Calculated properties

Hf2 Te6 Ti1 (P-3m1), neutral tellurium vacancy (VTe) (site 2 of 3), 36-atom simulation cell, with respect to the elemental phases
functional: PET-OMat-S (machine-learned potential)
remark: doubtful: it includes the strain energy of another functional's geometry
ΔEf: 1.84 eV

La1 Ni1 Pd1 Sb2 (P4/nmm), neutral antimony-on-palladium antisite defect (SbPd), 30-atom simulation cell, with respect to the elemental phases
functional: r²SCAN
ΔEf: 2.59 eV

Cu6 Pt1 Zn1 (P4/mmm), neutral zinc-on-copper antisite defect (ZnCu) (site 1 of 2), 32-atom simulation cell, with respect to the elemental phases
functional: HSE06
remark: doubtful: it includes the strain energy of another functional's geometry
ΔEf: -0.29 eV

Ag1 Ba1 Ge1 Mg2 (I4mm), neutral germanium-on-silver antisite defect (GeAg), 25-atom simulation cell, with respect to the elemental phases
functional: PBEsol
ΔEf: -0.75 eV

Co2 O4 Zn1 (Fd-3m), neutral zinc vacancy (VZn), 28-atom simulation cell, with respect to the elemental phases
functional: PBEsol
ΔEf: 3.02 eV

Pt9AuCu2 (P4/mmm), neutral Pt vacancy (site 2 of 4), 48-atom cell, from the pure elements
functional: PBEsol
ΔEf: 1.74 eV

Cd2 S3 Zn1 (Cm), neutral sulfur vacancy (VS) (site 3 of 6), 36-atom simulation cell, with respect to the elemental phases
functional: PBEsol
ΔEf: 2.78 eV

Al3 As1 In3 P5 (P1), neutral arsenic-on-indium antisite defect (AsIn) (site 1 of 3), 24-atom simulation cell, with respect to the elemental phases
functional: PBEsol
ΔEf: 1.77 eV

Cr6 La1 S8 (R-3), neutral interstitial boron (B_i), 30-atom simulation cell, with respect to the elemental phases
functional: r²SCAN
remark: doubtful: it includes the strain energy of another functional's geometry
ΔEf: 2.99 eV

Na1 O4 Ti2 (Fd-3m), neutral interstitial nitrogen (N_i), 28-atom simulation cell, with respect to the elemental phases
functional: BEEF-vdW
remark: doubtful: it includes the strain energy of another functional's geometry
ΔEf: 3.04 eV

As2 Bi4 S3 (P-3m1), neutral sulfur vacancy (VS) (3-fold site), 36-atom simulation cell, with respect to the elemental phases
functional: rVV10
ΔEf: 1.58 eV

I6 Li2 Te1, neutral tellurium vacancy (VTe) in a sheet, 63-atom simulation cell, with respect to the elemental phases
functional: MACE-MPA-0 (machine-learned potential)
ΔEf: 3.22 eV